First-principles data

Calculations on K$_{2}$Ba$_{4}$Sn$_{7}$Sb$_{2}$O$_{24}$ (P$\bar{1}$) (temperature: 300) with HSE yield a κ$_{L}$,c (300 K, BTE, HSE06) of 5.10 W m-1 K-1.

With r²SCAN, we obtain for ScAl$_{20}$N$_{19}$ (P3m1) an energy width ΔE of the transparent range above the lowest plasmon resonance of 0.00 eV, a width of the spectral range with hyperbolic behavior of 0.75 eV, a CIE 1976 a,b chroma of 3, a CIELAB lightness of 42, a red–green coordinate a* of -2 and a CIE b* of 2.

With HSE, we obtain for CoSc3O6 (R-3) a theoretical bandgap energy of 4.55 eV.

With r²SCAN+rVV10, we obtain for calcium peroxide (I4$_{1}$/acd) a formation energy per atom of -2.18 eV/atom. When CaO2 (CaC2 type, I4/mmm) is measured, the formation enthalpy is -157.5 kcal/mol (298 K).

Calculations on a (10$\bar{2}$)-oriented surface of MgBe$_{4}$S$_{5}$ (P2$_{1}$) with r²SCAN+rVV10 yield a specific surface energy of 0.71 J/m².

Calculations on Ni$_{4}$VO$_{4}$(PO$_{4}$)F$_{2}$ (Cc) with Boltzmann equation in r²SCAN+U yield a fraction of the lattice thermal conductivity from wave-like tunneling at 300 K in r2SCAN with a Hubbard U correction of 11 % and a mean relative phonon linewidth at 300 K (r2SCAN+U) of 1.9 %.

With r²SCAN, we obtain for Sc3VO (P4/mmm) a B$_{0}$ of 97 GPa.

Calculations on Pd$_{6}$SiSe$_{2}$ (P$\bar{6}$2m) (spin-orbit: if heavy) with phonons alone in r²SCAN, at 300 K yield a phonon contribution to the electrical resistivity at 300 K at the r2SCAN level, with any spin-orbit coupling (SOC) correction included of 113.97 uOhm cm and an electron λ$_{mfp}$ (300 K, r2SCAN, any SOC correction applied) of 1.9 nm.